| crystal | space group | method | shear modulus of elasticity [GPa] | modulus of elasticity in tension [GPa] | Poisson's ratio (μ) | ρ [g cm⁻³] | modulus of hydrostatic compression [GPa] | A^U |
|---|---|---|---|---|---|---|---|---|
| orthorhombic Mg2PdO4 (magnesium palladium oxide) | Imma | r²SCAN | 63.9 | 168 | 0.32 | 4.77 | 152 | 0.65 |